DFT results

MS-B86bl predicts that AsO<sub>4</sub>Sb (I4<sub>1</sub>md, No. 109) has a directional harmonic mean hole mass ⟨1/m<sub>h</sub>*⟩⁻¹ of 0.889 mₑ. r2SCAN predicts that Ag<sub>2</sub>BiCl<sub>6</sub>Li (R3, No. 146) (remark: doubtful) has a directional harmonic mean hole mass ⟨1/m<sub>h</sub>*⟩⁻¹ of 2.285 mₑ. LDA+U gives B<sub>2</sub>CdO<sub>6</sub>Ti (R-3, No. 148) a directional harmonic mean hole mass ⟨1/m<sub>h</sub>*⟩⁻¹ of 1.118 mₑ. OFR2 predicts that ordered Cs<sub>0.5</sub>Rb<sub>0.5</sub>Au (P4/mmm, No. 123) has a directional harmonic mean hole mass ⟨1/m<sub>h</sub>*⟩⁻¹ of 0.165 mₑ.